- BAl3P3As (Pm): GFN1-xTB (tight binding) (remark: without LO-TO splitting) maximum zone-center phonon frequency (no LO-TO splitting) 546 1/cm